First-principles data

Formula & Space group & System & Functional & Remark & Result \\
\hline
interstitial H in amorphous In-Ga-Zn-O with an In:Ga:Zn atomic ratio of 2:2:1 & - & sample-averaged value & r²SCAN + transition-state theory & a learned potential made the glass; the activation energy is too high, to judge by measurements & E$_{a}$ of defect diffusion in charge state +1, 100–400 °C 1.22 eV \\
O vacancy near the amorphous HfO$_{2}$/amorphous InGaZnO$_{4}$ interface & - & d = 0.0 Å from interface 1 into a-HfO$_{2}$, first shell 2 Hf / 1 In / 1 Zn & hybrid DFT (HSE06) & one site in one model; one charge is only metastable; includes a wider rearrangement of the stack; not converged with the cell's size; this method missed its lab check; includes rebonding & vertical charge transition level above the VBM of amorphous InGaZnO$_{4}$ (charge 0 → +1) 1.33 eV; E$_{rel}$ (q: 0 → +1, after the vertical transition) 1.36 eV; total mass-weighted displacement, +1/0 9.8 amu^½ Å \\
O-deficient orthorhombic Pca2_1 ZrO$_{2}$ with uncompensated vacancies on 1.56% of the O sites & - & single-domain (001)-oriented film, 0% biaxial strain, Zr$_{32}$O$_{63}$ supercell, axis 1 along the long axis, axis 3 along the polarization referenced to fluorite & DFT (r2SCAN) & not checked against measurements & C$_{44}$ 86 GPa; C$_{55}$ 84 GPa; C$_{66}$ 122 GPa \\
free-standing (101) slab of tetragonal (P42/nmc) ZrO$_{2}$ with 5 cation layers & - & 4 O removed from each face of the 45 Å² slab cell with 2 F added for each one, indexed using cell edges of 3.6, 3.6 and 5.2 Å & one-shot HSE06 on r²SCAN+rVV10 orbitals and geometries & not checked against measurements; it may have no barrier to the lower form; only metastable; the k-mesh can miss a band edge & electron affinity E$_{vac}$ − E$_{C}$ (bulk E$_{C}$, avg. of both faces) 3.12 eV \\
Rh & Fm$\bar{3}$m & unsupported 1.1-nm-thick nanosheet with (111) faces, made, 5 atomic layers thick, top surface covered by an ordered hydrogen overlayer at 8 atoms nm⁻², T = 300 K, current ∥ [1$\bar{2}$1] & RPBE on rescaled r²SCAN geometries & not checked against measurements; functionals differ widely on its moments & ballistic electrical conductance per unit transverse length 23.8 G₀/nm; ballistic Landauer conductance per cross-sectional area G/A 1.66 ×10¹⁵ S/m²; ratio of ballistic conductance per cross-sectional area to that of the bulk 0.735; conductivity normalised by its bulk value at the same constant τ 0.564; ballistic conductance ratio G/G$_{clean}$ (same crystallographic direction) 0.934 \\
a-In–Ga–Zn–O with cation ratio In:Ga:Zn = 2:3:1 & - & O atom (bonded to 1 In and 2 Ga; 2.62 Å from the defect) at an O vacancy holding one H (charge +1; as H on metal; the missing O was bonded to 1 In and 2 Ga; nearest metals Ga at 1.7 Å, In at 2.0 Å, Ga at 2.8 Å, Ga at 2.9 Å and Ga at 3.3 Å) & LAK on r²SCAN geometries & such values missed their lab check; a learned potential made the glass & C_Q(¹⁷O) 4.99 MHz \\
LiF & Fm-3m & cleavage on the (110) plane, with a stepped cut in a cell of 3.99 × 5.64 Å & PBEsol on rescaled r²SCAN geometries & not checked against measurements & ideal work of separation to form two relaxed surfaces in the most favorable configuration found with r2SCAN 1.204 J m⁻² \\
oxygen vacancy in amorphous In–Ga–Zn–O (In:Ga:Zn = 2:1:2) & - & model 7 (161 atoms/cell), Fermi level at E$_{C}$, reservoir ½O$_{2}$ & hybrid DFT (HSE06) & a learned potential made the glass; not checked against measurements & ΔE$_{f}$ of the most stable configuration among the sites, q = 0 2.12 eV \\
BN & F$\bar{4}$3m & Y dopant on a B site (Y$_{B}$), defect conc. 1E20/cm³, charge 0 & PBEsol (partly with r²SCAN force constants) + T-matrix and Boltzmann transport & the same calculation in r2SCAN missed its lab check; from a small supercell, whose images affect the defect strongly & mean inverse phonon lifetime at 3 THz from defect-induced force-constant changes alone 1.9 ns⁻¹; mean inverse phonon lifetime at 4 THz from defect-induced force-constant changes alone 7.2 ns⁻¹; mean inverse phonon lifetime at 6 THz from defect-induced force-constant changes alone 80 ns⁻¹; mean inverse phonon lifetime at 8 THz from defect-induced force-constant changes alone 520 ns⁻¹; mean inverse phonon lifetime at 12 THz from defect-induced force-constant changes alone 190 ns⁻¹; mean inverse phonon lifetime at 16 THz from defect-induced force-constant changes alone 140 ns⁻¹ \\
MoSi2 & I4/mmm & (100) surface, C11b structure, 16.0 Å slab, relaxed in the 1×1 cell, cut between atomic planes 1.60 Å apart, with Mo and Si outermost on both sides, for the Mo atom 1.52 Å below the outermost atom & DFT (r2SCAN) & - & out-of-plane displacement Δz from the bulk site (positive outward) -0.02 Å; lateral atomic relaxation from the bulk-truncated position 0.00 Å; net Bader charge 0.03 e; shortest molybdenum-silicon distance 2.6 Å \\
amorphous In-Ga-Zn oxide (In:Ga:Zn = 4:2:3) & - & O atom (bonded to 2 In and 1 Zn; 3.15 Å from the defect) at an O vacancy holding two H (charge 0; as two H on metals; the missing O was bonded to 4 In; nearest metals In at 2.1 Å, In at 2.2 Å, In at 2.6 Å, In at 2.6 Å and In at 3.3 Å) & LAK on r²SCAN geometries & such values missed their lab check; a learned potential made the glass & C_Q(¹⁷O) 4.38 MHz \\
amorphous In-Ga-Zn oxide (In:Ga:Zn = 1:2:1) & - & O atom (bonded to 3 Ga; 1.85 Å from the defect) at interstitial H (charge +1; as a hydroxyl; nearest metals Ga at 2.3 Å, Zn at 2.4 Å, Ga at 2.5 Å, Zn at 2.7 Å and Ga at 2.9 Å) & LAK on r²SCAN geometries & such values missed their lab check; a learned potential made the glass; the sign means little, as η is near 1 & C_Q(¹⁷O) -4.22 MHz \\